* ordered Mg$_{0.5}$Zn$_{0.5}$S (Pna2$_1$): an optimally tuned hybrid (PBE-based) tuned fraction of short-range exact exchange 36.9 %, WF spread Ω for the orbital used to tune the hybrid 2.12 Å²
* fergusonite YNbO$_4$ (C2/c): an optimally tuned hybrid (PBE-based) tuned fraction of short-range exact exchange 23.8 %, WF spread Ω for the orbital used to tune the hybrid 1.10 Å²
* ordered InAs$_{0.25}$P$_{0.75}$ (Amm2): an optimally tuned hybrid (PBE-based) tuned fraction of short-range exact exchange 22.6 %, WF spread Ω for the orbital used to tune the hybrid 3.54 Å²
* brownmillerite Sr$_2$In$_2$O$_5$ (Ima2): an optimally tuned hybrid (PBE-based) tuned fraction of short-range exact exchange 24.6 %, WF spread Ω for the orbital used to tune the hybrid 1.26 Å²
* HgCd$_2$SeS$_2$ (Cmc2$_1$): an optimally tuned hybrid (PBE-based) tuned fraction of short-range exact exchange 30.5 %, WF spread Ω for the orbital used to tune the hybrid 3.10 Å²
* spinel ZnGa$_2$O$_4$: an optimally tuned hybrid (PBE-based) tuned fraction of short-range exact exchange 25.9 %, WF spread Ω for the orbital used to tune the hybrid 1.22 Å²
* CuScSe$_2$ (C2/m): an optimally tuned hybrid (PBE-based) tuned fraction of short-range exact exchange 31.6 %, WF spread Ω for the orbital used to tune the hybrid 2.52 Å²
* RbLa$_2$CuS$_4$ (Cmcm): an optimally tuned hybrid (PBE-based) tuned fraction of short-range exact exchange 33.9 %, WF spread Ω for the orbital used to tune the hybrid 2.36 Å²
* Ca$_2$Mg$_2$CuAs$_3$ (P6$_3$/mmc): an optimally tuned hybrid (PBE-based) tuned fraction of short-range exact exchange 27.6 %, WF spread Ω for the orbital used to tune the hybrid 3.55 Å²
* LaCuOTe (P4/nmm): an optimally tuned hybrid (PBE-based) tuned fraction of short-range exact exchange 29.8 %, WF spread Ω for the orbital used to tune the hybrid 3.03 Å²
* ordered W$_{0.875}$Mo$_{0.125}$Se$_2$ (P$\bar{6}$m2): an optimally tuned hybrid (PBE-based) tuned fraction of short-range exact exchange 5.9 %, WF spread Ω for the orbital used to tune the hybrid 4.32 Å²
* AsSe$_2$ (C2): an optimally tuned hybrid (PBE-based) tuned fraction of short-range exact exchange 28.8 %, WF spread Ω for the orbital used to tune the hybrid 2.38 Å²
* α-SnSe (Pnma): an optimally tuned hybrid (PBE-based) tuned fraction of short-range exact exchange 24.2 %, WF spread Ω for the orbital used to tune the hybrid 5.45 Å²
* Ba$_3$Y$_4$O$_9$ (R32): an optimally tuned hybrid (PBE-based) tuned fraction of short-range exact exchange 25.2 %, WF spread Ω for the orbital used to tune the hybrid 1.63 Å²
* CaZn$_2$P$_2$ (P$\bar{3}$m1): an optimally tuned hybrid (PBE-based) tuned fraction of short-range exact exchange 20.2 %, WF spread Ω for the orbital used to tune the hybrid 3.79 Å²
* ZnAs (Pbca): an optimally tuned hybrid (PBE-based) tuned fraction of short-range exact exchange 23.3 %, WF spread Ω for the orbital used to tune the hybrid 4.49 Å²
* AgInTeS (I2$_1$2$_1$2$_1$): an optimally tuned hybrid (PBE-based) tuned fraction of short-range exact exchange 30.9 %, WF spread Ω for the orbital used to tune the hybrid 3.23 Å²
* ZnGeAsP (I212121): an optimally tuned hybrid (PBE-based) tuned fraction of short-range exact exchange 24.9 %, WF spread Ω for the orbital used to tune the hybrid 3.41 Å²
* Mg$_3$MoN$_4$ (Pmn2$_1$): an optimally tuned hybrid (PBE-based) tuned fraction of short-range exact exchange 18.1 %, WF spread Ω for the orbital used to tune the hybrid 1.67 Å²